Calculated properties

Compound	Space group	System	Method	Remark	Result
substrate-free HfO2 film 6 cation layers thick, cut parallel to the (001) plane of the tetragonal P42/nmc crystal	-	HCl adsorbed on both surfaces at 2 per 25 Å² each, indexed to lattice parameters 3.6, 3.6 and 5.2 Å	HSE06 on r2SCAN+rVV10 geometries	this method missed its lab check; sensitive to the arrangement of H; the k-mesh can miss a band edge	ionisation energy (from the bulk band edge, mean of both faces) 9.96 eV
the gas-phase reaction Co(acac)2 + HF → CoF(acac) + Hacac	-	acac: acetylacetonato	transition-state theory on PBE0-D3(BJ)	not checked against measurements; the saddle lies below the separated products; the barrier from the reactants' complex may be much higher	log10 of the rate per molecule in s⁻¹ under 100 Pa of the co-reactant (200 °C) 1.5; log10 of the rate per molecule in s⁻¹ under 100 Pa of the co-reactant (300 °C) 2.8; log10 of the rate per molecule in s⁻¹ under 100 Pa of the co-reactant (400 °C) 2.9
3R-MoS2	-	point defect Si(Mo), Δμi = 0 for all elements, relative to the elemental phases	rev-vdW-DF2 with HSE06 band edges	not checked against measurements	formation energy with Fermi level in mid gap 3.80 eV; most stable charge with Fermi level in mid gap -1 e
hexafluorobutadiene adsorbed on bare Pt(111)	-	0.94 intact molecules per nm²	r2SCAN+rVV10	-	deformation energy of the surface 0.26 eV; deformation energy of the adsorbate 6.50 eV; interaction energy of the deformed adsorbate and surface -10.29 eV; nonlocal dispersion term of the adsorption energy -0.73 eV
corundum (Al2O3)	-	Ge(Al)-Va(O) pair, charge 0, spin 1/2, about C1 symmetry, nucleus: O with 4 Al at 1.85 to 1.97 Å, 3.91 Å from the atom with the most spin	r2SCAN on HSE06 geometries	in a test radical the isotropic part was over 25% off the all-electron value	isotropic ¹⁷O hyperfine coupling a -56.1 MHz; axial ¹⁷O hyperfine coupling b (A∥ = a + 2b) -5.60 MHz
a-InGaZnO4 (cooling rate 270 K/ps)	-	Ga atom (bonded to 4 O; 3.87 Å from the defect) at an O vacancy holding one H (charge +1; as H on metal; the missing O was bonded to 1 In and 2 Ga; nearest metals Ga at 1.8 Å, Ga at 2.0 Å, In at 2.5 Å, In at 3.2 Å and Zn at 3.2 Å)	r²SCAN	such values missed their lab check; a learned potential made the glass; includes a lasting rearrangement of the glass	quadrupole coupling C_Q of ⁷¹Ga 17.5 MHz; field-gradient asymmetry η 0.87
2% biaxially compressed free-standing ML 2H-WS2 containing one N_S defect	-	-	HSE06	such sites, shapes and spins missed their lab check	net spin moment (charge +1) 0.0 μB; distance from the N atom to its nearest neighbour, W (charge +1) 1.96 Å; Bader charge of the N atom (charge +1) -1.23 e; net spin moment (charge 0) 1 μB; distance from the N atom to its nearest neighbour, W (charge 0) 1.99 Å; Bader charge of the N atom (charge 0) -1.22 e
TiN(111), with a full layer of NH in the places of the next N	-	band of the bend of NH bonded to three Ti (mixed with the skeletal bend at NH bonded to three Ti; the 3rd highest in wavenumber of 3 such; 17 modes per cell), cell area 0.9 nm²	PBEsol	such values missed their lab check in r2SCAN+rVV10; an idealized termination	harmonic wavenumber (intensity-weighted mean) 478 cm-1
dissociation of adsorbed CH3O into adsorbed CH3 and O on the Co/Si-terminated CoSi(100) surface	-	-	rev-vdW-DF2	not checked against measurements	reaction energy (each species adsorbed separately) -0.41 eV
reaction of adsorbed Ta(NH)I with adsorbed H to form adsorbed Ta(NH) and HI on the N-terminated (10-11) surface of ε-TaN	-	-	r2SCAN+rVV10//rev-vdW-DF2	the same calculation in rev-vdW-DF2 missed its lab check; only an estimate, as no saddle converged; the top lies below the separated reactants or products	activation barrier from the separately adsorbed reactants 2.37 eV
Cu	Fm-3m	S on Cu's site at the coherent twin boundary on (111)	r²SCAN	not checked against measurements	segregation energy (on the site nearest the fault plane, negative if bound) -0.073 eV
β-N4Si3	-	point defect P(N), charge +1, spin 1/2, on the N site with 3 Si at a mean 1.73 Å, about C3h symmetry, nucleus: Si with 4 N at 1.72 to 1.74 Å, 3.97 Å from the atom with the most spin, mean of 6 alike	HSE06	this charge is never the stable one; the isotropic part lacks core polarization	isotropic ²⁹Si hyperfine coupling a -0.45 MHz; axial ²⁹Si hyperfine coupling b (A∥ = a + 2b) -0.21 MHz
gaseous Ga(allyl)	-	name: (allyl)gallium	PBE0-D3(BJ)//ωB97X-D3(BJ)	not checked against measurements	vertical ionization energy 7.82 eV; adiabatic ionization energy 7.22 eV
amorphous silicon oxycarbide with 9% C and without H, containing one interstitial La atom	-	electron chemical potential at midgap	PBEsol on r2SCAN geometries	not checked against measurements; the glass is a bond-switching model	most stable charge state 1 e
gas-phase reaction Hf(OMe)4(NMe3) → Hf(OMe)4 + NMe3	-	-	a collision-limit estimate on ωB97M(2)//PBE0-D3(BJ)	not checked against measurements	log10 of an upper bound on the high-pressure rate constant in s⁻¹ (200 °C) 9.7; log10 of an upper bound on the high-pressure rate constant in s⁻¹ (300 °C) 11.1; log10 of an upper bound on the high-pressure rate constant in s⁻¹ (400 °C) 12.2
amorphous TiO2 with 4.1 OH per nm²	-	reaction O-H* + Hf(NMe2)4 → O-Hf(NMe2)3* + HNMe2 (Hf(NMe2)4 = tetrakis(dimethylamido)hafnium) at a full inhibitor layer of butanethiol (bound by BuSH + OH* → C4H9S* + H2O; 2.7 per nm²), less one molecule per cell,, 1.46 nm² cell, gas at 10 Pa	transition-state theory on optB88-vdW//r2SCAN+rVV10	not checked against measurements; from a constrained structure, not a true saddle; one patch of a glass that a learned potential made; the true top may be higher; with estimated vibrations	Arrhenius activation energy of the reaction from the adsorbed state (250 °C) 0.35 eV; log10 of the rate constant of the reaction from the adsorbed state in s⁻¹ (250 °C) 9.7; log10 of the reverse rate constant in s⁻¹ (250 °C) 4.4; log10 of the reaction probability per collision (250 °C) 0.0